Calculated properties

| crystal | symmetry | case | method | remark | result |
|---|---|---|---|---|---|
| nitrogen (N) | P6_3/mmc, No. 194 | biaxial ε_∥ = +1%, (0001) plane | HSE06+D3 | doubtful | m_h* (harmonic average over directions) 3.268 m₀ |
| SeOI2 | Pmmn, No. 59 | - | rev-vdW-DF2 | doubtful | m_h* (harmonic average over directions) 2.277 m₀ |
| fcc Rn | - | - | MS2 | - | m_h* (harmonic average over directions) 1.646 m₀ |
| La2FeAlO6 | C2/m | +3% biaxial strain in the (001) plane | r2SCAN meta-GGA | doubtful | m_h* (harmonic average over directions) 1.821 m₀ |
| ordered LiGaSe1.5Te0.5 | C2, No. 5 | - | DFT-LDA | - | m_h* (harmonic average over directions) 0.393 m₀ |
| C4H16B5NO11 | P1 | -1.5% biaxial strain in the (001) plane | r2SCAN+D3(BJ) | doubtful | m_h* (harmonic average over directions) 7.309 m₀ |
| Ga2Si2O7 | C2/m, No. 12 | uniaxial strain ε = -2.4% along [001] | TASK | - | m_h* (harmonic average over directions) 1.721 m₀ |
| SrGeCl6 | Fm-3m, No. 225 | - | rev-vdW-DF2 | doubtful | m_h* (harmonic average over directions) 2.211 m₀ |
| RhTeBr | C2/m, No. 12 | - | DFT-LDA | - | m_h* (harmonic average over directions) 0.885 m₀ |
| LuAgS2 | I4_1md, No. 109 | external pressure of 6 GPa | BLYP+D3 | doubtful | m_h* (harmonic average over directions) 0.425 m₀ |
| K2CaPbCl6 | Fm-3m, No. 225 | - | PBEsol+D3(BJ) | - | m_h* (harmonic average over directions) 1.013 m₀ |
| CaSn2Te3 | P-3m1, No. 164 | biaxial ε_∥ = +2%, (0001) plane | r2SCAN meta-GGA | - | m_h* (harmonic average over directions) 0.142 m₀; E_strained − E_unstrained 5.115 meV per atom; direction-averaged in-plane stress σ_ip (positive for tension) 1.238 GPa |
| Sr5PbS6 | P-31m, No. 162 | - | r2SCAN meta-GGA | - | m_h* (harmonic average over directions) 0.644 m₀; arithmetic mean of the Voigt and Reuss shear moduli 30.56 GPa; polycrystalline Young's modulus (Hill) 76.63 GPa; elastic stiffness coefficient c11 86.81 GPa; elastic stiffness coefficient c12 36.53 GPa |
| ordered Mg0.8Hg0.2S | R-3m, No. 166 | - | GGA-PBEsol | - | m_h* (harmonic average over directions) 0.613 m₀ |
| C46H26Br6N8O12 | P-1, No. 2 | - | rVV10 | doubtful | m_h* (harmonic average over directions) 7.760 m₀ |
| Mg2GeO4 | Fd-3m | - | r2SCAN meta-GGA | doubtful | m_h* (harmonic average over directions) 0.953 m₀ |
| β-quartz germanium dioxide | - | - | GGA-PBEsol | doubtful | m_h* (harmonic average over directions) 3.478 m₀ |
| C12H12Cl4N2Ni | P-1 | - | r2SCAN+rVV10 | doubtful | m_h* (harmonic average over directions) 4.050 m₀ |
| tantalum pentoxide (Ta2O5) | C2/m, No. 12 | biaxial ε_∥ = -0.75%, (010) plane | WC | - | m_h* (harmonic average over directions) 1.242 m₀ |
| In2GaSe2S | P3m1, No. 156 | external pressure of 1.5 GPa | HLE17 | - | m_h* (harmonic average over directions) 0.338 m₀ |
| PbSi4O9 | P-6c2, No. 188 | - | TM | - | m_h* (harmonic average over directions) 2.931 m₀ |
| ordered NaBa0.5Sr0.5BO3 | Cm, No. 8 | biaxial ε_∥ = +2%, (100) plane | r2SCAN meta-GGA | doubtful: two programs disagree under PBEsol | m_h* (harmonic average over directions) 2.508 m₀ |
| C6H14Se5 | C2, No. 5 | external pressure of 3 GPa | r2SCAN+D3(BJ) | doubtful | m_h* (harmonic average over directions) 1.003 m₀ |
| Cs2CuAuCl2Br4 | I4/mmm | -1% uniaxial strain along [100] | GGA-PBEsol | doubtful | m_h* (harmonic average over directions) 0.275 m₀ |